First-principles data

DFT-HSE06 gives AgPd5Si [P4/mmm] a near-Fermi-level density of states (DOS, window half-width ≈ 0.2 eV) of 0.268 states/eV per atom, a GH of 46.78 GPa, a VRH Young's modulus of 127.5 GPa, an elastic stiffness coefficient c11 of 203.5 GPa, an elastic stiffness coefficient c12 of 139.7 GPa and an elastic stiffness coefficient c13 of 123.5 GPa. DFT (LDA) predicts that C2Ge3Sn [P3m1] (under 5 GPa) has a near-Fermi-level density of states (DOS, window half-width ≈ 0.2 eV) of 0.142 states/eV per atom. DFT (LDA) gives GeSn [R-3m] a near-Fermi-level density of states (DOS, window half-width ≈ 0.2 eV) of 0.182 states/eV per atom and a Fermi velocity averaged over the Fermi surface of 5.369 10⁵ m/s. DFT-PBEsol gives ZrNbAlC [P-6m2] a near-Fermi-level density of states (DOS, window half-width ≈ 0.2 eV) of 0.382 states/eV per atom, a GH of 104.0 GPa, a VRH Young's modulus of 256.4 GPa, an elastic stiffness coefficient c11 of 296.5 GPa, an elastic stiffness coefficient c12 of 93.89 GPa and an elastic stiffness coefficient c13 of 99.05 GPa. DFT-PBEsol gives BaZnAl3 [I4mm] a near-Fermi-level density of states (DOS, window half-width ≈ 0.2 eV) of 0.340 states/eV per atom, a GH of 41.24 GPa, a VRH Young's modulus of 99.74 GPa, an elastic stiffness coefficient c11 of 104.3 GPa, an elastic stiffness coefficient c12 of 20.54 GPa and an elastic stiffness coefficient c13 of 43.77 GPa. DFT-r2SCAN predicts that Ge5PbSi2 [P3m1] has a near-Fermi-level density of states (DOS, window half-width ≈ 0.2 eV) of 0.113 states/eV per atom. DFT-r2SCAN gives Ni2ReTi3 [P4/mmm] (uniaxial ε_[100] = +3%, ε⊥ = 0) a near-Fermi-level density of states (DOS, window half-width ≈ 0.2 eV) of 1.058 states/eV per atom, a total energy per atom referenced to zero strain of 10.69 meV atom⁻¹ and a tension-positive uniaxial stress of 8.016 GPa. DFT-r2SCAN gives CaY2InO [P4/mmm] a near-Fermi-level density of states (DOS, window half-width ≈ 0.2 eV) of 0.418 states/eV per atom, a free-carrier plasma energy averaged over all directions of 2.971 eV, a Drude plasma frequency for light polarized in the basal plane of 3.215 eV, a Drude ħω_p (c-axis component) of 2.409 eV, a ρ × λ (directional average) of 24.34 10⁻¹⁶ Ω m² and an ab-plane ρ × λ of 20.60 10⁻¹⁶ Ω m². rSCAN predicts that BaMgPd2Ag2 [P-3m1] has a near-Fermi-level density of states (DOS, window half-width ≈ 0.2 eV) of 0.385 states/eV per atom. DFT-HSE06 predicts that rocksalt AsIn has a near-Fermi-level density of states (DOS, window half-width ≈ 0.2 eV) of 0.490 states/eV per atom and a Fermi velocity averaged over the Fermi surface of 8.849 10⁵ m/s. AM05 predicts that N3Sc2Zr [Immm] (-1% [010] uniaxial strain) has a near-Fermi-level density of states (DOS, window half-width ≈ 0.2 eV) of 0.188 states/eV per atom. DFT-PBEsol predicts that TiNi3Li2 [P4/mmm] (on the lattice of TiNi3Zn2) has a near-Fermi-level density of states (DOS, window half-width ≈ 0.2 eV) of 0.754 states/eV per atom, a free-carrier plasma energy averaged over all directions of 4.302 eV, a Drude plasma frequency for light polarized in the basal plane of 4.208 eV, a Drude ħω_p (c-axis component) of 4.485 eV, a ρ × λ (directional average) of 10.24 10⁻¹⁶ Ω m² and an ab-plane ρ × λ of 10.05 10⁻¹⁶ Ω m².